At the ωB97X-D3(BJ) level, the gas-phase protolysis HfCl4 + HBr → HfBrCl3 + HCl shows an interatomic distance R(Hf-Br) of the newly created bond in the first product of 2.46 Å, a Mayer bond order of the new Hf-Br bond in the first product of 1.16, a Hirshfeld atomic charge of hafnium in product 1 of 0.62 e, a length of the newly formed H–Cl bond in the second product of 1.28 Å and a MBO of the newly formed H–Cl bond in product 2 of 0.99.